Computed values

With r2SCAN+rVV10, we obtain for Zn_1/α-Al2O3(0001) (adatom on the bare support) (no reaction with the surface) (remark: this method missed its lab check) an adatom adsorption energy vs. free atom, sign chosen so that positive means bound of 0.38 eV.